Computed values

We ran r2SCAN on GdAg24InAl6F48 [P-1] and found that its formation energy is -2.2 eV/atom. When ordered Hg0.2Cd0.8Te [R3m] is calculated with r²SCAN+rVV10, the density is 6.18 g/cm³, the energy above competing phases is 2 meV/atom and the cohesive energy is 2.30 eV/atom. When AlCrV2O6 [R3] is calculated with HSE06, the computed band gap is 3.0 eV. When VZr2ScN4 [Cmmm] is calculated with r2SCAN, the magnetic moment is 0.0 μB/atom. We ran r²SCAN+rVV10 on Li2Ag4Mg3Cd3F18 [P4/mbm] and found that its volume is 12 Å³/atom. We ran r²SCANh on ZrInCuS3 [Cmcm] and found that its computed band gap is 1.2 eV. We ran r2SCAN on the H interstitial in NbZrC2 [I41/amd] and found that its change of the cell's net moment with one H atom added is 0.00 μB. We ran HSE06 on Mg2BaNaCl7 [Imma] and found that its computed band gap is 6.2 eV. When orthorhombic LaGaO3 [Pnma] is calculated with r2SCAN, the formation energy is -3.0 eV/atom. We ran r2SCAN on a (115) slab of Ga2AgZr7 [P4/mmm] and found that its work function is 4.0 eV. When a (111) slab of YKCs2H6 [Fm-3m] is calculated with r2SCAN, the surface energy is 0.3 J/m2. We ran r2SCAN on Al2ZnNb [P4/mmm] and found that its formation energy is -0.3 eV/atom. When the (12-30) surface of WOs3Ir3 [P63/m] is calculated with r2SCAN, the work function is 5.1 eV. We ran r2SCAN on LiSi6N4 [Cc] and found that its bulk modulus is 130 GPa. When Rh2Pd2CsO8 [Cmcm] is calculated with r2SCAN, the density is 4.93 g/cm³, the energy above competing phases is -1 meV/atom, the cohesive energy is 4.15 eV/atom and the states at Fermi level is 0.16 per eV per atom. We ran r2SCAN on Cu2Th3S7 [P1] and found that its bulk modulus is 84 GPa.